Calculated properties

The band of the torsion of OH bonded to Si (mixed with the motion of the slab's own bonds; 6 modes per cell) on OH-functionalized Si(111) surface with one group bonded to each top-layer Si (simulation cell of 1.2 nm²) was studied in rev-vdW-DF2 (remark: an idealized termination), where its harmonic wavenumber (intensity-weighted mean) equals 321 cm-1.

Within GGA-PBEsol, the band of the antisymmetric C-H stretch of CH2 bonded to two C (one mode per cell) at the reacting site after the step O-H* + Ru(EtCp)(dmpd) → O-Ru(EtCp)* + Hdmpd (dmpd = 2,4-dimethylpentadienyl) on α-cristobalite SiO2(101) with 4.9 single silanols per nm² (1.6 nm² cell) (remark: such values missed their lab check in r2SCAN+rVV10; the product may have lower forms) is found to have a harmonic wavenumber of 2964 cm-1.